When B2 NiMn in Pm-3m is calculated with hybrid DFT (HSE06) (remark: without LO-TO splitting), the highest zone-center phonon frequency is 256 cm-1.

When Pb5S2Se3 in I4/mmm is calculated with AM05 (remark: without LO-TO splitting), the highest zone-center phonon frequency is 193 cm-1.

When Nb4PdAg in Cmmm (keeping the Zr4PdAg lattice) is calculated with MACE-MPA-0 (machine-learned potential) (remark: without LO-TO splitting), the highest zone-center phonon frequency is 103 cm-1.

We ran DFT (PBEsol) on LiMgZrAu in F-43m (remark: without LO-TO splitting) and found that its highest zone-center phonon frequency is 368 cm-1.

When Sr2NF in R-3m is calculated with DFT (r2SCAN) (remark: without LO-TO splitting), the highest zone-center phonon frequency is 432 cm-1.

When In3PtSn8 in Pm-3m is calculated with hybrid DFT (HSE06) (remark: without LO-TO splitting), the highest zone-center phonon frequency is 140 cm-1.

When Sc2SbBi in P6_3/mmc (at a pressure of 4 GPa) is calculated with DFT (LDA) (remark: without LO-TO splitting), the highest zone-center phonon frequency is 268 cm-1.

We ran SevenNet-l3i5 (machine-learned potential) on Nb6C2ON3 in Cm (-1.2% isotropic strain within the (001) plane) (remark: without LO-TO splitting) and found that its highest zone-center phonon frequency is 704 cm-1.